First-principles data

## Pt3Ge2Si2(001) slab in No. 12, 10.0-Å-thick slab
r2SCAN meta-GGA results
mean density of states in a window of roughly ±0.2 eV centred on E_F: 0.376 states/eV per atom

## LiMnIrO6(11-20) slab in No. 149, 7.5-Å-thick slab
r2SCAN+rVV10 results
remark: doubtful
magnetic moment: 0.19 μB per atom

## CaMgGe in No. 62
HSE06 hybrid DFT results
V/N: 23.3 Å^3/atom

## Hf2TiGeO8 in No. 3, neutral Ti self-interstitial, supercell size: 36 atoms, reference: pure elements
r2SCAN+D3(BJ)-ATM results
remark: doubtful: it includes the strain energy of another functional's geometry
formation energy E_f: 0.65 eV